PET-OMAD-S (machine-learned potential) gives PbSi5Ge6 (P-4m2) a lowest optical phonon at the zone centre (negative if imaginary) of 17.21 cm⁻¹.
PET-OMAD-S (machine-learned potential) gives Mg4ZrSnSi2N8 (P1) a lowest optical phonon at the zone centre (negative if imaginary) of 146.0 cm⁻¹.
DFT-PBE predicts that eitelite Na2MgC2O6 (at 7.5 GPa) has a lowest optical phonon at the zone centre (negative if imaginary) of 125.0 cm⁻¹, a mean electronic relative permittivity of 2.532, a long-wavelength refractive index (mean over directions) of 1.591 and a birefringence (extraordinary less ordinary index) of -0.166. In the lab, Na2MgC2O6 (eitelite, R-3) at ambient pressure shows a refractive index of 1.6052 (at 589 nm, in the basal plane).
PET-MAD-S 1.6 (machine-learned potential) gives magnesium boride (Mg2B) (P4_2/mnm) a lowest optical phonon at the zone centre (negative if imaginary) of 36.49 cm⁻¹.
DFT (r2SCAN) gives Hg4S2SeTe (P3m1) (on the lattice of Cd4S2SeTe) a lowest optical phonon at the zone centre (negative if imaginary) of 10.67 cm⁻¹.
PET-MAD-S 1.6 (machine-learned potential) predicts that cesium thallium fluoride (CsTlF2) (P4/mmm) has a lowest optical phonon at the zone centre (negative if imaginary) of -143.3 cm⁻¹.
GFN1-xTB (tight binding) predicts that a nanosheet of zirconium platinum sulfide (ZrPtS4) (-1% uniaxial strain in its plane, at right angles to a shortest lattice vector) has a lowest optical phonon at the zone centre (negative if imaginary) of -32.17 cm⁻¹.
EAM (force field) gives intermetallic FeCo2Ni4Au (Pmm2) a lowest optical phonon at the zone centre (negative if imaginary) of 106.2 cm⁻¹.
DFT-PBEsol gives GaAlPSb (P3m1) (+3.38% shear strain between [1-100] and [0001]) a lowest optical phonon at the zone centre (negative if imaginary) of 47.98 cm⁻¹.
DFT (LDA) predicts that BiCuSeO (P4/nmm) has a lowest optical phonon at the zone centre (negative if imaginary) of 60.43 cm⁻¹.
MACE-MPA-0 (machine-learned potential) gives Mg2Sn2SiO8 (C2/m) a lowest optical phonon at the zone centre (negative if imaginary) of -163.6 cm⁻¹.
DFT-PBE gives Mg2ZrSiO6 (R3) a lowest optical phonon at the zone centre (negative if imaginary) of 202.8 cm⁻¹.